DFT results

short-circuited capacitor of tetragonal P4mm KNbO3(001) with VN(001) electrodes, 17 cation planes thick, ending in NbO2, rock-salt VN strained to fit the film, abrupt single-domain model / PBEsol on r2SCAN+rVV10 geometries (remark: the same calculation in r2SCAN+rVV10 missed its lab check; sensitive to the k-mesh; carriers spilled into the film in r2SCAN+rVV10, so barriers and fields reflect a pinned band edge, not the interface; includes any change in the interface's bonding) / change in electron Schottky barrier height on polarization reversal (P away from minus toward the electrode): 0.03 eV
clean Cu(110) surface after uptake of 8.4 F atoms/nm², 0.72 nm² slab cell / rev-vdW-DF2//r2SCAN+rVV10 (remark: r2SCAN+rVV10 missed its lab check on level shifts) / WF: 7.15 eV / work function shift with respect to the unmodified surface: 2.42 eV
amorphous In-Ga oxide (In:Ga = 1:1), O atom (bonded to 2 In and 1 Ga; 3.19 Å from the defect) at an O vacancy (charge +2; the missing O was bonded to 2 In and 1 Ga; nearest metals In at 2.2 Å, In at 2.2 Å, Ga at 2.3 Å, Ga at 3.5 Å and Ga at 3.5 Å) / DFT-r2SCAN (remark: such values missed their lab check; a learned potential made the glass) / ¹⁷O quadrupolar coupling constant C_Q: 5.64 MHz / η (EFG): 0.33
reaction PhMe* + O* → cyclo[C(CH2)CHCHCHCHCH]* + OH* on Mo(110) / harmonic transition-state theory on RPBE//rev-vdW-DF2 / log10 of the forward rate constant in site⁻¹ s⁻¹ at 200 °C and unit coverages: -0.7 / log10 of the forward rate constant in site⁻¹ s⁻¹ at 300 °C and unit coverages: 1.6 / log10 of the forward rate constant in site⁻¹ s⁻¹ at 400 °C and unit coverages: 3.2 / lg(k_rev/s⁻¹) at 300 °C, site-normalised, unit coverages: 6.7